First-principles data

Within r2SCAN, P$_\text{S}$ (next to 3 Sn) in WSn$_3$S$_4$Se$_4$ [R3m] (1 out of 8) is found to have a substitutional energy of 1.54 eV. BeZn$_3$SeS$_3$ [R3m] was studied in OFR2, where its effective mass of electrons equals 0.24 m₀. V$_\text{Mg}^{×}$ in BaMg$_2$Au$_2$ [I4/mmm] (25 atoms/cell) was studied in HSE06, where its near-Fermi-level density of states (DOS, window half-width ≈ 0.4 eV) equals 0.423 states/eV per atom. Within MACE-MPA-0 (machine-learned potential), Sr$_2$UCuAgS$_5$ [Cm] is found to have a ΔH$_f$ of -1.33 eV/atom. aluminium vanadate [Cmcm] was studied in HSE06, where its ΔH$_f$ equals -2.73 eV/atom. SrCo$_2$PAs [I4mm] was studied in MACE-MPA-0 (machine-learned potential), where its lowest optical phonon frequency at Γ (imaginary shown as negative) equals 101.3 cm-1. FrNa$_2$AsS$_4$ [I$\bar{4}$2m] was studied in HSE06, where its lattice constant a equals 7.237 angstrom, its c-axis lattice parameter equals 8.997 angstrom, its crystal density equals 3.328 g/cc, its average nearest-neighbor distance ⟨d$_{NN}$⟩ equals 2.516 angstrom and its min. internuclear distance equals 2.170 angstrom. a (11$\bar{2}$0)-oriented Ir$_2$Co$_5$ surface [R$\bar{3}$m] (d$_{slab}$ = 5.2 Å) was studied in MACE-MPA-0 (machine-learned potential), where its specific surface energy equals 2.42 J/m². Within LDA, a (110)-oriented Mg$_4$Au$_3$Ga surface [P4/mmm] (d$_{slab}$ = 6.9 Å) is found to have a work function φ of 4.27 eV. Within LDA, a (010)-oriented Hg$_3$Zn$_2$SeTe$_4$ surface [Imm2] (d$_{slab}$ = 6.6 Å) is found to have an IP of 5.11 eV. Within PBEsol, a (001)-oriented Ba$_3$SiO surface [Pnma] (d$_{slab}$ = 3.7 Å) is found to have a specific surface energy of 0.54 J/m². Within GW (G0W0@r²SCAN), ScGa2AlN4 [Amm2] is found to have a calculated largest energy gap near the Fermi level of 3.735 eV and a calculated gap between the highest occupied and lowest unoccupied levels of 3.735 eV.